Calculated properties

Crystal, Case, Theory, Remark, "ε(+2/-1) − E_VBM, a-InGaZnO4 [eV]"
an O vacancy with added N near the interface of amorphous SiO2 on amorphous InGaZnO4, 6.3 Å into the amorphous InGaZnO4 from interface 2, hybrid DFT (HSE06), one site in one model; the glass itself may hold the carrier; includes a wider rearrangement of the stack; this method missed its lab check, 2.29